DFT results

Within r2SCAN+SOC, the (110) face of RhPt₅ (P4/mmm, #123) (d_slab = 5.8 Å) is found to have a density of states within about 0.2 eV of the Fermi energy of 1.532 states/eV per atom.